HSE run on chalcopyrite CuGaS2 finished: onset of strong absorption (10 per μm) = 3.302 eV, reflectance at 589 nm = 22.30 %, refractive index at 589 nm = 2.790, extinction coefficient at 589 nm = 0.003, refractive index at 193 nm = 2.783, extinction coefficient at 193 nm = 0.967 [experiment: refractive index = 2.67 (chalcopyrite)]
GGA-PBEsol run on Ge8 S5 Se2 Te1 in Cm (remark: doubtful) finished: onset of strong absorption (10 per μm) = 0.831 eV, refractive index at 589 nm = 4.404